Within LDA, the point defect Ge_N in La₄NS₃Cl₃ (P6₃mc) (1 of 4 replaced) is found to have a net spin moment of the cell of 1 μB and a largest spin moment on one atom of 0.446 μB. Within r2SCAN, O substituting for F (next to 8 F, 1 La, 1 Na and 2 Sr) in NaSrLaF6 (P3) (8.33% O) is found to have a net spin moment of the cell of 1 μB and a largest spin moment on one atom of 0.906 μB.